Formula  Space group  System  Functional  Result  expt.
InScTe2  P-3m1, #164  SL with (m, n) = (3, 3)  r²SCAN  density ρ 5.627 g/cc; nearest-neighbor distance averaged over all atoms 2.999 angstrom; a-axis length 4.218 angstrom; c-axis lattice parameter 23.84 angstrom; average distance between Sc and its 6 nearest neighbours 2.964 angstrom; average distance between In and its 6 nearest neighbours 3.357 angstrom  -
Ni3C  P6_322, #182  -  GGA-PBEsol  density ρ 8.243 g/cc; nearest-neighbor distance averaged over all atoms 1.867 angstrom; a-axis length 4.523 angstrom; c-axis lattice parameter 4.277 angstrom; average distance between Ni and its 2 nearest neighbours 1.867 angstrom  Ni3C (R-3c): density = 7.957 g/cm³ (298 K)
Ga2Hf  P6/mmm, #191  -  r²SCAN  density ρ 10.27 g/cc; nearest-neighbor distance averaged over all atoms 2.552 angstrom; a-axis length 4.070 angstrom; c-axis lattice parameter 3.583 angstrom; average distance between Hf and its 14 nearest neighbours 3.045 angstrom  -
Cs2LaScCd2S6  C2/m  1 + 1 superlattice  r²SCAN  density ρ 4.115 g/cc; nearest-neighbor distance averaged over all atoms 2.722 angstrom; a-axis length 15.56 angstrom; unit-cell parameter b 4.156 angstrom; c-axis lattice parameter 10.82 angstrom; interaxial angle β in the conventional cell 90.90 deg  -
AgLi3H4Se2S2  P2, #3  SL with (m, n) = (2, 2)  HSE  density ρ 2.774 g/cc; nearest-neighbor distance averaged over all atoms 1.789 angstrom; a-axis length 5.818 angstrom; unit-cell parameter b 5.789 angstrom; c-axis lattice parameter 12.62 angstrom; interaxial angle β in the conventional cell 92.09 deg  -
ordered Ta0.5Nb0.5B2  P6/mmm, #191  SL with (m, n) = (2, 2)  r²SCAN  density ρ 9.566 g/cc; nearest-neighbor distance averaged over all atoms 2.003 angstrom; a-axis length 3.093 angstrom; c-axis lattice parameter 13.29 angstrom; average distance between Ta and its 12 nearest neighbours 2.431 angstrom; average distance between Nb and its 12 nearest neighbours 2.447 angstrom  -
CaSb2O4  C2/m, #12  -  GGA-PBEsol  density ρ 5.139 g/cc; nearest-neighbor distance averaged over all atoms 2.087 angstrom; a-axis length 11.00 angstrom; unit-cell parameter b 3.480 angstrom; c-axis lattice parameter 6.393 angstrom; interaxial angle β in the conventional cell 113.4 deg  -
Ta2ZrHfCr2C6  Pmm2, #25  SL with (m, n) = (1, 1)  GGA-PBEsol  density ρ 10.39 g/cc; nearest-neighbor distance averaged over all atoms 2.166 angstrom; a-axis length 3.136 angstrom; unit-cell parameter b 4.462 angstrom; c-axis lattice parameter 9.229 angstrom; average distance between Zr and its 6 nearest neighbours 2.253 angstrom  -